amorphous In-Ga-Zn-O (In:Ga:Zn = 2:1:3), Ga atom (bonded to 5 O; 2.91 Å from the defect) at an O vacancy (charge 0; the missing O was bonded to 2 In and 1 Zn; nearest metals Zn at 1.3 Å, In at 2.1 Å, In at 2.2 Å, Ga at 2.9 Å and Ga at 3.0 Å) by DFT (r2SCAN) (remark: such values missed their lab check; a learned potential made the glass) -> gallium-71 quadrupolar coupling C_Q 9.4 MHz, η (EFG) 0.31